Calculated properties

[r²SCAN molecular dynamics] Si3N4, N recoil, β-Si3N4 structure, on a threefold axis, bonded to 3 Si, 182-atom cell at 0 K, kicked about 3° off [11-20], 22° from pointing at a bonded neighbour, on a line that passes 0.2 Å from the N atom 4.8 Å ahead: farthest excursion of the struck atom (after a recoil of 35.7 eV) = 2.76 Å